First-principles data

With DFT (PBE), we obtain for HgSb3 (I4/mmm) (on the lattice of HgBi3) (remark: doubtful) a near-Fermi-level density of states (DOS, window half-width ≈ 0.2 eV) of 0.588 states/eV per atom. With SCAN, we obtain for MnFe2Pd3 (#123) a near-Fermi-level density of states (DOS, window half-width ≈ 0.2 eV) of 0.612 states/eV per atom, a spin polarisation in the vicinity of the Fermi level of -59.48 % and a highest spin magnetic moment among all atomic sites of 4.051 μB.